Simulation summary

With HSE, we obtain for hexagonal Te1 Ti2 in P6₃/mmc (at the lattice parameters of Pt₂Te) a largest local spin magnetic moment μ_spin of 0.852 Bohr magnetons. Calculations on orthorhombic H1 Li1 Pr2 S3 in Immm with HSE yield a largest local spin magnetic moment μ_spin of 1.968 Bohr magnetons. When Ni2GeO4 (Fd-3m) is measured, the ordered moment is 2.2 μB (spinel, for Ni, neutron diffraction). Calculations on spinel nickel germanate with PBEsol+U yield a largest local spin magnetic moment μ_spin of 1.784 Bohr magnetons. With PBEsol+U, we obtain for monoclinic Ga1 Pr1 Se2 in Pm a largest local spin magnetic moment μ_spin of 1.979 Bohr magnetons. Calculations on trigonal Cu1 F6 Mg1 Na1 in P312 with HISS yield a largest local spin magnetic moment μ_spin of 1.358 Bohr magnetons. Calculations on rhombohedral vanadium diselenide in R3m (pressurized to 1 GPa) with r²SCAN yield a largest local spin magnetic moment μ_spin of 1.063 Bohr magnetons. With GGA-PBEsol, we obtain for orthorhombic As1 Mn2 N1 Sr1 in Cmcm a largest local spin magnetic moment μ_spin of 2.175 Bohr magnetons. With HSE, we obtain for Ni4SnSiO8 in F-43m (at 8 GPa) a largest local spin magnetic moment μ_spin of 1.724 Bohr magnetons. With r2SCAN+D3(BJ)-ATM, we obtain for FrOsF6 in R-3m (+1% biaxial strain in the (10-10) plane) a largest local spin magnetic moment μ_spin of 1.675 Bohr magnetons, an E_strained − E_unstrained of 0.371 meV atom⁻¹ and a ⟨σ_∥⟩ (tension positive) of 0.305 GPa. Calculations on tetragonal Co2 Mg1 Sc3 in P4/mmm with PBEsol+SOC yield a largest local spin magnetic moment μ_spin of 0.569 Bohr magnetons and a max. abs. orbital moment on a single atom of 0.029 Bohr magnetons. With r²SCAN, we obtain for rhombohedral manganese(II) selenide in R3̄m a largest local spin magnetic moment μ_spin of 4.458 Bohr magnetons. Calculations on rhombohedral Mn1 O3 Pb1 in R3̄ with r²SCAN yield a largest local spin magnetic moment μ_spin of 2.593 Bohr magnetons.